DFT results

HfTiN2(010) slab [Pmmn, #59], 4.4 Å thick / WC (remark: doubtful: it includes the strain energy of another functional's geometry) / surface energy: 1.76 J/m2
L21 Rh2CuSn(110) slab, 4.3 Å thick / r2SCAN+SOC (remark: doubtful: it includes the strain energy of another functional's geometry) / surface energy: 1.71 J/m2
In3Ga2Te5(100) slab [I4/mmm, #139], 8.6 Å thick / DFT (LDA) (remark: doubtful: it includes the strain energy of another functional's geometry) / surface energy: 0.43 J/m2
Pb3CdSeTe3(010) slab [Cm, #8], 11.0 Å thick / SevenNet-l3i5 (machine-learned potential) / surface energy: 0.26 J/m2
Ir3Si2(11-20) slab [P-3m1, #164], 4.0 Å thick / DFT (LDA) (remark: doubtful: it includes the strain energy of another functional's geometry) / surface energy: 2.94 J/m2
CaMgSi2P4(100) slab [I-4, #82], 15.8 Å thick / DFT (r2SCAN) (remark: doubtful: it includes the strain energy of another functional's geometry) / surface energy: 0.88 J/m2
digallium pentatelluride (Ga2Te5) [I4/m, #87], (101)-oriented surface, 15.4 Å thick / N12-SX (remark: doubtful: it includes the strain energy of another functional's geometry) / surface energy: 0.23 J/m2
ZrMn2B2(100) slab [I4/mmm, #139], 8.4 Å thick / SevenNet-0 (machine-learned potential) / surface energy: 2.71 J/m2
InAl2NP2 [Imm2], (100) surface, 5.6 Å film / SevenNet-0 (machine-learned potential) / surface energy: 0.71 J/m2
barium zincate (BaZnO2) [Pnma, #62], (100)-oriented surface, 9.0 Å thick / PET-OMAD-S (machine-learned potential) / surface energy: 0.95 J/m2
Ta2IrAl3 [P63/mmc], (10-10) surface, 13.3 Å film / r2SCAN+D3(BJ)-ATM+SOC (remark: doubtful: it includes the strain energy of another functional's geometry) / surface energy: 2.28 J/m2
Ta8Zn(110) slab [I4/mmm, #139], 13.6 Å thick / PET-OMat-S (machine-learned potential) / surface energy: 2.48 J/m2
PtPdTe2Se2 [P21/c], (010) surface, 13.0 Å film / hybrid DFT (HSE06) (remark: doubtful: it includes the strain energy of another functional's geometry) / surface energy: 0.29 J/m2
Np2Rh2In(100) slab [P4/mbm, #127], 7.5 Å thick / DFT-PBEsol / surface energy: 1.65 J/m2
BaIr2B2(101) slab [I4/mmm, #139], 3.7 Å thick / PET-OMat-S (machine-learned potential) / surface energy: 1.38 J/m2
Cs3Cl2Br(11-20) slab [P-3m1, #164], 9.9 Å thick / DFT (r2SCAN) / surface energy: 0.20 J/m2
FePt3 [I4/mmm], (100) surface, 7.7 Å film / DFT (LDA) (remark: doubtful: it includes the strain energy of another functional's geometry) / surface energy: 2.71 J/m2
Ag2Ga2SSe3(100) slab [C2, #5], 5.4 Å thick / rev-vdW-DF2 (remark: doubtful: it includes the strain energy of another functional's geometry) / surface energy: 0.78 J/m2
WPd2Ag(110) slab [P4/mmm, #123], 5.9 Å thick / DFT-PBEsol / surface energy: 2.14 J/m2
SrMgZn2Ge2(11-20) slab [P-3m1, #164], 10.7 Å thick / PET-OMat-S (machine-learned potential) / surface energy: 0.54 J/m2
MgCdZn2Te4 [P3m1], (11-20) surface, 6.6 Å film / hybrid DFT (HSE06) / surface energy: 0.25 J/m2
CaBi2O4(010) slab [Fdd2, #43], 6.0 Å thick / HISS+SOC (remark: doubtful: it includes the strain energy of another functional's geometry) / surface energy: 0.32 J/m2
MoIr2Al(110) slab [P4/mmm, #123], 6.0 Å thick / DFT-PBEsol / surface energy: 3.08 J/m2
Rb2K2BeAs2(11-20) slab [R-3m, #166], 5.7 Å thick / PET-OMAD-S (machine-learned potential) / surface energy: 0.22 J/m2
CrRu2(100) slab [Pnma, #62], 5.1 Å thick / TM (remark: doubtful: it includes the strain energy of another functional's geometry) / surface energy: 3.50 J/m2
HNiOCl(010) slab [R3m, #160], 8.1 Å thick / DFT-PBEsol / surface energy: 0.43 J/m2
MnFe2B(100) slab [I-4, #82], 8.3 Å thick / PET-OMat-S (machine-learned potential) / surface energy: 2.78 J/m2
RuCoGaGe [F-43m], (110) surface, 6.2 Å film / HSEsol (remark: doubtful: it includes the strain energy of another functional's geometry) / surface energy: 1.68 J/m2
TiRhSi(100) slab [Pnma, #62], 12.4 Å thick / PET-OMat-S (machine-learned potential) / surface energy: 2.26 J/m2
SrMgAg2In2(10-10) slab [P-3m1, #164], 12.3 Å thick / N12 (remark: doubtful: it includes the strain energy of another functional's geometry) / surface energy: 0.88 J/m2
MoPd4(10-11) slab [R-3m, #166], 9.5 Å thick / DFT (r2SCAN) / surface energy: 1.93 J/m2
AgCu5(100) slab [Cmmm, #65], 10.9 Å thick / DFT (r2SCAN) / surface energy: 1.50 J/m2